Task: estimate the r²SCAN result for intermetallic Nb2PdCu (P4/mmm).
Answer: absorptive part of the interband relative permittivity at 0.5 eV 89, absorptive part of the interband relative permittivity at 0.75 eV 46, absorptive part of the interband relative permittivity at 1 eV 33, absorptive part of the interband relative permittivity at 1.25 eV 34, absorptive part of the interband relative permittivity at 1.5 eV 33 and absorptive part of the interband relative permittivity at 2 eV 17

Task: estimate the r²SCAN result for intermetallic TiPt3Ga (C2/c).
Answer: absorptive part of the interband relative permittivity at 0.5 eV 56, absorptive part of the interband relative permittivity at 0.75 eV 37, absorptive part of the interband relative permittivity at 1 eV 35, absorptive part of the interband relative permittivity at 1.25 eV 30, absorptive part of the interband relative permittivity at 1.5 eV 26 and absorptive part of the interband relative permittivity at 2 eV 27